LDA run on BaIrIn2 intermetallic (R3m), (11-20)-oriented surface, 7.0 Å thick finished: work function Φ = 2.4 eV
LDA run on Sc3NiGa3Ge2 (scandium nickel gallium germanide) (P-62m), (10-10)-oriented surface, 22.9 Å thick (remark: doubtful: it includes the strain energy of another functional's geometry) finished: surface energy = 1.3 J m-2
PBEsol run on V7Ge (I4/mmm), neutral V vacancy (site 1 of 3), 32-atom cell, Ge-rich finished: energy of formation = 1.6 eV
r2SCAN run on CaNi2P4 (Fddd), (010) surface, 11.5 Å film finished: calculated electronic band gap = 0.0 eV
LDA run on InAl3P2Sb2 (P3m1), neutral Sb-on-In antisite, 32-atom cell, from the pure elements (remark: doubtful: it includes the strain energy of another functional's geometry) finished: energy of formation = 1.7 eV
r2SCAN run on Ga4N2PSb (Pmm2) finished: near-Fermi-level density of states (DOS, window half-width ≈ 0.4 eV) = 0.156 states/eV per atom
PBEsol run on PbSnSe2 (lead tin selenide) (R-3m), (11-20)-oriented surface, 4.3 Å thick finished: VBM depth below vacuum = 4.7 eV
r2SCAN run on AuAg intermetallic (Pmma) finished: mean atomic volume = 17 Å³/atom
PBEsol run on Sr2Rh4GeSb3 (P-4m2), neutral antisite Rh on the Sb sublattice (RhSb) (4-fold site), 30 atoms/cell finished: near-Fermi-level density of states (DOS, window half-width ≈ 0.4 eV) = 0.649 states/eV per atom
rMS-RPBEl run on PdTe4 (palladium telluride) (Pmna), Se dopant on a Te site (SeTe) (4-fold site), substituted fraction x = 1/32 (remark: doubtful: it includes the strain energy of another functional's geometry) finished: substitution energy = 0.3 eV
r2SCAN run on BaZnGa intermetallic (Pnma) finished: cell length a = 8.191 Å, lattice constant b = 4.965 Å, unit cell dimension c = 7.556 Å, mass density = 5.888 g/cm^3, mean NN distance = 2.912 Å, minimum nearest-neighbour distance = 2.721 Å
r2SCAN run on Sc2Se3 (Fddd), (010) surface, 5.4 Å film finished: electron affinity (EA) = 4.0 eV
PET-OMat-S (machine-learned potential) run on Nb2V3Fe intermetallic (P6_3/mmc) finished: elastic stiffness constant C44 = 72.68 GPa, ν (Hill average) = 0.332, longitudinal acoustic velocity (polycrystalline average) = 6.138 km s⁻¹, polycrystalline transverse sound velocity = 3.082 km s⁻¹, Debye characteristic temperature from elastic data = 419.7 K
HISS run on AlB2-type ScB2 (P6/mmm), Ga dopant on a Sc site (GaSc), with 25% gallium finished: near-Fermi-level density of states (DOS, window half-width ≈ 0.4 eV) = 0.229 states/eV per atom
HSE06 run on HgZn2Te3 (mercury zinc telluride) (Cc), In dopant on a Zn site (InZn) (site 2 of 2), substituted fraction x = 1/12 (remark: doubtful: it includes the strain energy of another functional's geometry) finished: substitution energy = 1.4 eV
PET-OMAD-S (machine-learned potential) run on IrRh8 intermetallic (I4/mmm), (001)-oriented surface, 5.7 Å thick finished: surface energy = 2.6 J m-2
HSE06 run on TaRh2Zn (I4/mmm), Cu substituting for Zn, 1 in 8 finished: near-Fermi-level density of states (DOS, window half-width ≈ 0.4 eV) = 0.238 states/eV per atom
r²SCAN+D3(BJ) run on Ta2WMoSe8 (tantalum tungsten molybdenum selenide) (P3m1), I dopant on a Se site (ISe) (site 1 of 8), substituted fraction x = 1/24 finished: substitution energy = 0.3 eV
r2SCAN run on Zr3VTe8 (zirconium vanadium telluride) (R-3m), 2D sheet, number of layers: 1 (remark: doubtful: it includes the strain energy of another functional's geometry) finished: E_f = -0.9 eV/atom
PET-OMat-S (machine-learned potential) run on FeCoPt5Ni3 intermetallic (Cm) finished: G_Hill = 99.35 GPa, polycrystalline Young's modulus (Hill) = 250.6 GPa, highest Gamma-point phonon wavenumber of the calculated cell = 240.9 1/cm, excess enthalpy over a mechanical mixture of C2/m Co2Pt5Ni3 and C2/m Fe2Pt5Ni3 = 1.254 meV per atom, ν (Hill average) = 0.261, longitudinal acoustic velocity (polycrystalline average) = 4.407 km s⁻¹
HSE12 run on CdI2-type CaI2, 2D sheet, number of layers: 1 finished: VBM depth below vacuum = 7.6 eV
PET-OMat-S (machine-learned potential) run on Ta3MoRh2Co2 intermetallic (Fmm2) finished: E_f = -0.2 eV/atom
PET-OMat-S (machine-learned potential) run on Al4C5Zr2 (R-3m, no. 166), bismuth incorporated on the aluminum sublattice (site 1 of 2), 1 in every 12 substituted finished: substitution energy = 4.0 eV
HSE06 run on Ti3V2N4 (titanium vanadium nitride) (C2/m), (001)-oriented surface, 12.4 Å thick finished: calculated electronic band gap = 0.0 eV